DFT results

Compound, System, Functional, Remark, "Bond length r(N–Ga) at the defect centre (64-site cell, one-point Brillouin-zone sampling) [Å]"
GaAs, "interstitial N, q = +1, point group Cs", RPBE at r2SCAN's lattice, the structure may be metastable in r2SCAN, 1.880